DFT results

## wurtzite ZnO in P63mc, Pt on Zn's site, charge +1, spin 1/2, about Cs symmetry, nucleus: Zn with 4 O at 1.95 to 2.03 Å, 3.07 Å from the atom with the most spin
r2SCAN on HSE06 geometries results
zinc-67 nuclear quadrupole coupling constant (NQCC): 18.6 MHz
integrated spin magnetization in the atom's Voronoi volume: 0.001 electrons